hcp In
functional: vdW-DF-C09
remark: doubtful
mean Fermi speed: 13.01 10⁵ m/s

WPt (Pmma), on the lattice of VPt
functional: WC
mean Fermi speed: 4.204 10⁵ m/s

orthorhombic Al2MoW (Pmmm, no. 47)
functional: HSEsol
remark: doubtful
mean Fermi speed: 9.306 10⁵ m/s

tetragonal In2TaTi (P4/mmm, no. 123)
functional: SCAN+rVV10
remark: doubtful
mean Fermi speed: 3.985 10⁵ m/s

L12 Ni3Ge
functional: rSCAN
mean Fermi speed: 1.525 10⁵ m/s

tetragonal AlAuPt2 (P4/mmm, no. 123), on the lattice of Pt2CuAl
functional: DFT-r2SCAN
remark: doubtful
mean Fermi speed: 4.047 10⁵ m/s

bcc V, -0.75% uniaxial strain along [111]
functional: BLYP
mean Fermi speed: 3.729 10⁵ m/s
direction-averaged ωp: 7.936 eV
ωp (basal plane): 7.926 eV
ħω_p,c: 7.956 eV
ρ0λ averaged over transport directions: 3.529 10⁻¹⁶ Ω m²
product of resistivity and electron mean free path in the ab plane: 3.530 10⁻¹⁶ Ω m²
lab value: unstrained V (Im-3m): plasma energy 5.2 eV, plasma energy 4.92 eV (from infrared Drude fit, optical)

orthorhombic Rh2MoW (Pmmm, no. 47)
functional: LDA (VWN)
remark: doubtful
mean Fermi speed: 5.832 10⁵ m/s

rhombohedral Y2TeS (R3m, no. 160)
functional: WC
mean Fermi speed: 3.172 10⁵ m/s

hexagonal Zn2SbTe (P-6m2, no. 187)
functional: r²SCAN+SOC
remark: doubtful
mean Fermi speed: 8.262 10⁵ m/s

tetragonal GaYLa2 (P4/mmm, no. 123), on the lattice of La2YSn
functional: DFT (LDA)
mean Fermi speed: 2.618 10⁵ m/s

L12 Pd3Au (Pm-3m)
functional: OFR2
remark: doubtful
mean Fermi speed: 2.547 10⁵ m/s